formula, case, theory, remark, result
Hf(NH₂)Cl(ads) → HfCl(ads) + NH₂(ads) on mixed-terminated (Hf/N) HfN(100), -, r²SCAN+rVV10//rev-vdW-DF2, the same calculation in rev-vdW-DF2 missed its lab check; the program warned about an electronic state, Ea from the adsorbed reactant 1.63 eV
"cleavage of fluorine from surface-bound Al(C₂H₅)F, with Al(C₂H₅) and F both staying adsorbed, on RuAl(100) terminated by aluminum", -, r²SCAN+rVV10//rev-vdW-DF2, the same calculation in rev-vdW-DF2 missed its lab check, Ea from the adsorbed reactant 1.11 eV
the reaction SiOCH(CH2N(CH3)2)(CH3)* → dmap* + Si* on Cu(111), dmap: 1-dimethylamino-2-propoxide, optB88-vdW//rev-vdW-DF2, the same calculation in rev-vdW-DF2 missed its lab check, Ea from the adsorbed reactant 1.13 eV
SiH₂Cl* dissociation to SiH₂* + Cl* over Si-terminated HfSi(210) (lattice constants b < c < a), -, RPBE//rev-vdW-DF2, -, Ea from the adsorbed reactant 0.03 eV
*C₂H₅ → *C₂H₄ + *H over Mo(111), -, r²SCAN+rVV10//rev-vdW-DF2, the same calculation in rev-vdW-DF2 missed its lab check, Ea from the adsorbed reactant 0.51 eV
CH₃NH_ads → CH₂NH_ads + H_ads on silicon-terminated tetragonal MoSi₂(112), -, rev-vdW-DF2, this method missed its lab check, Ea from the adsorbed reactant 1.22 eV
the reaction Zn(C2H5)F* → ZnF* + C2H5* on Ir(111), -, r²SCAN+rVV10//rev-vdW-DF2, the same calculation in rev-vdW-DF2 missed its lab check, Ea from the adsorbed reactant 0.18 eV; energy of the activated complex relative to the reactant in the gas phase -1.58 eV
"SiClF₂(ads) → SiF₂(ads) + Cl(ads) on C54-TiSi₂(131) (Si/Ti termination, a < b < c)", -, r²SCAN+rVV10//rev-vdW-DF2, the same calculation in rev-vdW-DF2 missed its lab check, Ea from the adsorbed reactant 0.01 eV
decomposition of surface-bound SiF₂I to SiFI* and F* on Ru/Si-terminated CsCl-type RuSi (110), -, rev-vdW-DF2, this method missed its lab check, Ea from the adsorbed reactant 1.21 eV
the reaction CH2CH* → C2H2* + H* on Ru(10-15), -, rev-vdW-DF2, this method missed its lab check, Ea from the adsorbed reactant 0.32 eV
C₂H₂(ads) → CHC(ads) + H(ads) on Si-terminated IrSi(011) (axes b < a < c), -, rev-vdW-DF2, this method missed its lab check, Ea from the adsorbed reactant 1.27 eV; energy of the activated complex relative to the reactant in the gas phase -0.97 eV
Pt(CH₂CHCH₂)₂(ads) → Pt(CH₂CHCH₂)(CH₂CHCH)(ads) + H(ads) on Si-terminated PtSi(011) (axes b < a < c), -, RPBE//rev-vdW-DF2, "the barrier may be too low, as DFT didn't follow the whole path", Ea from the adsorbed reactant 0.95 eV; energy of the activated complex relative to the reactant in the gas phase -1.46 eV
AlFI* dissociation to AlF* + I* on the RhAl(110) surface exposing both Al and Rh, -, rev-vdW-DF2, this method missed its lab check; a pose with a barely broken bond is lower; DFT didn't follow the whole path, Ea from the adsorbed reactant 0.01 eV
"cleavage of fluorine from surface-bound CF₃C(O)CC(CF)O, with CC(O)CC(CF₃)O and F both staying adsorbed, on θ-CuAl₂(001) terminated by aluminum", -, rev-vdW-DF2, this method missed its lab check; the surface itself rearranges, Ea from the adsorbed reactant 0.31 eV
*HCHO → *CH₂ + *O over Rh(111), -, optB88-vdW//rev-vdW-DF2, the same calculation in rev-vdW-DF2 missed its lab check, Ea from the adsorbed reactant 1.08 eV; energy of the activated complex relative to the reactant in the gas phase -0.03 eV
reaction SiIN(CH3)2* → SiN(CH3)2* + I* on Si-terminated ZrSi2(021) (axes c < a < b), -, RPBE//rev-vdW-DF2, -, Ea from the adsorbed reactant 0.18 eV
*CH₃CHCH₂ → *CH₃CHCH + *H over W(110), -, optB88-vdW//rev-vdW-DF2, the same calculation in rev-vdW-DF2 missed its lab check, Ea from the adsorbed reactant 0.31 eV; energy of the activated complex relative to the reactant in the gas phase -1.37 eV
the reaction SiCl2* → SiCl* + Cl* on Sc/Si-terminated ScSi(010) (axes c < a < b), -, optB88-vdW//rev-vdW-DF2, "the same calculation in rev-vdW-DF2 missed its lab check; the barrier may be far too high, as the path may not begin at the reactant's lowest pose; only an estimate, as no saddle converged", Ea from the adsorbed reactant 0.65 eV; energy of the activated complex relative to the reactant in the gas phase -2.64 eV
the reaction Al(N(CH3)2)(CH3O)* → Al(CH3O)* + N(CH3)2* on Al-terminated Al3Ta(110), -, optB88-vdW//rev-vdW-DF2, the same calculation in rev-vdW-DF2 missed its lab check, Ea from the adsorbed reactant 1.02 eV
the reaction AlCpCl* → Al(Cp)* + Cl* on Al/Ir-terminated IrAl(110), -, RPBE//rev-vdW-DF2, -, Ea from the adsorbed reactant 0.75 eV
SiHF₃* dissociation to SiF₃* + H* on the CoSi(100) surface exposing both Co and Si, -, rev-vdW-DF2, this method missed its lab check, Ea from the adsorbed reactant 0.18 eV; energy of the activated complex relative to the reactant in the gas phase -0.99 eV
CoHCl* dissociation to CoCl* + H* on the CoAl(110) surface exposing both Al and Co, -, rev-vdW-DF2, this method missed its lab check; the program warned about an electronic state, Ea from the adsorbed reactant 0.05 eV
CO* dissociation to C* and O* on the Co/Si termination of CoSi₂(110), -, rev-vdW-DF2, this method missed its lab check; a much lower path may exist, Ea from the adsorbed reactant 2.06 eV; energy of the activated complex relative to the reactant in the gas phase 0.35 eV
reaction Ti(N(CH3)2)2(Cp)* → Ti(N(CH3)2)(Cp)* + N(CH3)2* on Al-terminated γ-TiAl(110), -, optB88-vdW//rev-vdW-DF2, the same calculation in rev-vdW-DF2 missed its lab check; the program warned about an electronic state, Ea from the adsorbed reactant 0.59 eV